DFT results

Sb2Se2Te, sheet, +3% biaxial strain in its plane / DFT-LDA / ionization potential 5.8 eV
GeO, sheet / DFT (PBE) / ionization potential 5.3 eV
ordered InSe₀.₅S₀.₅, sheet / DFT (PBEsol) (remark: doubtful) / ionization potential 6.2 eV
WSSe, sheet, biaxial in-plane strain ε = +2% / DFT (PBEsol) (remark: doubtful) / ionization potential 5.0 eV
ordered W₀.₅Mo₀.₅Se₂, sheet / MS2 / ionization potential 5.4 eV
MoTe₂, sheet / r2SCAN meta-GGA / ionization potential 5.1 eV
Ge₂SiP₃, sheet, biaxial in-plane strain ε = +1.5% / DFT (PBE) / ionization potential 5.7 eV
GaS, sheet, at the lattice parameters of GaSe / HSE06 hybrid DFT / ionization potential 6.6 eV